First-principles data

When the reaction Si-H* + SiMe3Cl → Si-Cl* + SiHMe3 (ligand's swap with surface hydrogen) on dimerized Si(100)-(2×1), θ(H) = 1 ML, one H on every dimer atom (1.18 nm² surface cell) is calculated with ωB97M-V//r²SCAN+rVV10 with a CCSD(T) cluster correction (remark: not checked against measurements; the saddle covers only part of the step), the Ea from the adsorbed state is 1.73 eV, the apparent activation energy (TS relative to the separated reactants) is 1.34 eV, the reverse barrier height with respect to the products in their adsorbed state is 1.47 eV and the max(Ej − Ei) over all states i and later states j of the reaction path, including the desorbed state is 1.73 eV. When the reaction O-Zr(NMe2)3* + H → O-Zr(NMe2)2* + HNMe2 (ligand's removal by a hydrogen atom; following O-H* + Zr(NMe2)4 → O-Zr(NMe2)3* + HNMe2; the grafted Zr is bonded to one O and one OH of the surface) on hydroxylated α-cristobalite SiO2(101) with 4.9 single silanols per nm² (1.63 nm² surface cell) is calculated with r²SCAN+rVV10 (remark: not checked against measurements; a lower path may exist; an electron probably moves on adsorption; the surface has already gained unpaired spins), the Ea from the adsorbed state is 0.19 eV. When the etch step *Hf + *OH + HCl(g) → *Hf-Cl + H2O(g) (HCl turning OH into H2O; once the site has reacted with 1 HCl) on amorphous HfO2 with an unpassivated surface (1.19 nm² surface cell) is calculated with r²SCAN+rVV10 (remark: not checked against measurements; a barrierless path may exist; one patch of a glass that a learned potential made), the Ea from the adsorbed state is 0.40 eV, the energy of the transition state relative to the isolated reactants is -0.08 eV, the energy barrier of the back reaction from the adsorbed products is 0.18 eV and the largest cumulative energy rise from any state to a later one on the reaction and desorption pathway is 0.64 eV. When the reaction Mo(NtBu)2(NMe2)* + H2 → MoH(NtBu)2* + HNMe2 on amorphous Si3N4 with 4.3 NH2 and 4.3 NH per nm², carrying the product of N-H* + Mo(NtBu)2(NMe2)2 → N-Mo(NtBu)2(NMe2)* + HNMe2 (2.33 nm² supercell) is calculated with rev-vdW-DF2//r²SCAN+rVV10 (remark: not checked against measurements; its edge-sharing tetrahedra may be unusually reactive; one patch of a glass that a learned potential made; the adsorbed and transition states count from slightly different forms of the surface; the reference surface relaxed to a lower form; the slab has a lower form), the activation barrier relative to the adsorbed state is 1.42 eV.